Computed values

molybdenum trioxide (Pna2<sub>1</sub>, orthorhombic), p-type transport | r²SCAN + SOC | Seebeck coefficient α for a doping density of 1e+18/cm³ at 900 K: 879 μV/K | Seebeck coefficient α for a doping density of 1e+19/cm³ at 900 K: 681 μV/K | Seebeck coefficient α for a doping density of 1e+20/cm³ at 900 K: 482 μV/K | Seebeck coefficient α for a doping density of 1e+21/cm³ at 900 K: 283 μV/K
barium pyrovanadate (P-1, triclinic), n-type conduction | r²SCAN + SOC (remark: The electrons are so heavy that they may hop rather than move in bands, which the calculation assumes) | Seebeck coefficient α for a doping density of 1e+18/cm³ at 900 K: -836 μV/K | Seebeck coefficient α for a doping density of 1e+19/cm³ at 900 K: -638 μV/K | Seebeck coefficient α for a doping density of 1e+20/cm³ at 900 K: -440 μV/K | Seebeck coefficient α for a doping density of 1e+21/cm³ at 900 K: -245 μV/K
YSiF<sub>7</sub> (P2<sub>1</sub>, monoclinic), n-type conduction | HSE06 + SOC (remark: The electrons are so heavy that they may hop rather than move in bands, which the calculation assumes) | Seebeck coefficient α for a doping density of 1e+18/cm³ at 900 K: -800 μV/K | Seebeck coefficient α for a doping density of 1e+19/cm³ at 900 K: -602 μV/K | Seebeck coefficient α for a doping density of 1e+20/cm³ at 900 K: -403 μV/K | Seebeck coefficient α for a doping density of 1e+21/cm³ at 900 K: -203 μV/K
RbKS (Pnma), holes | r²SCAN + SOC | Seebeck coefficient α for a doping density of 1e+18/cm³ at 900 K: 867 μV/K | Seebeck coefficient α for a doping density of 1e+19/cm³ at 900 K: 669 μV/K | Seebeck coefficient α for a doping density of 1e+20/cm³ at 900 K: 471 μV/K | Seebeck coefficient α for a doping density of 1e+21/cm³ at 900 K: 278 μV/K
AgCuAl<sub>2</sub>S<sub>4</sub> (I-42m, tetragonal), p-type transport | HSE06 + SOC | Seebeck coefficient α for a doping density of 1e+18/cm³ at 900 K: 771 μV/K | Seebeck coefficient α for a doping density of 1e+19/cm³ at 900 K: 573 μV/K | Seebeck coefficient α for a doping density of 1e+20/cm³ at 900 K: 377 μV/K | Seebeck coefficient α for a doping density of 1e+21/cm³ at 900 K: 196 μV/K
CuMgVO<sub>4</sub> (Cmcm, orthorhombic), p-type transport | HSE06 + SOC | Seebeck coefficient α for a doping density of 1e+18/cm³ at 900 K: 857 μV/K | Seebeck coefficient α for a doping density of 1e+19/cm³ at 900 K: 658 μV/K | Seebeck coefficient α for a doping density of 1e+20/cm³ at 900 K: 460 μV/K | Seebeck coefficient α for a doping density of 1e+21/cm³ at 900 K: 261 μV/K
lithium arsenide (P6<sub>3</sub>/mmc, hexagonal), p-type transport | HSE06 + SOC | Seebeck coefficient α for a doping density of 1e+18/cm³ at 900 K: 632 μV/K | Seebeck coefficient α for a doping density of 1e+19/cm³ at 900 K: 455 μV/K | Seebeck coefficient α for a doping density of 1e+20/cm³ at 900 K: 268 μV/K | Seebeck coefficient α for a doping density of 1e+21/cm³ at 900 K: 118 μV/K
Ba<sub>2</sub>ZnZrS<sub>5</sub> (Cmc2<sub>1</sub>, orthorhombic), n-type conduction | HSE06 + SOC | Seebeck coefficient α for a doping density of 1e+18/cm³ at 900 K: -613 μV/K | Seebeck coefficient α for a doping density of 1e+19/cm³ at 900 K: -415 μV/K | Seebeck coefficient α for a doping density of 1e+20/cm³ at 900 K: -219 μV/K | Seebeck coefficient α for a doping density of 1e+21/cm³ at 900 K: -53 μV/K